First-principles data

Task: estimate the HSE06 result for a neutral Cu interstitial in Au2SnSb2 (R-3m) (35-atom cell, from the pure elements) (remark: doubtful: it includes the strain energy of another functional's geometry).
Answer: formation energy 0.25 eV

Q: What does HSE06 give for the $\mathrm{Vac_{I}}^{0}$ defect (6-fold site) in Cs$_2$CuAuI$_6$ (#139) (supercell size: 30 atoms, reference: pure elements) (remark: doubtful: it includes the strain energy of another functional's geometry)?
A: The formation energy is 0.61 eV.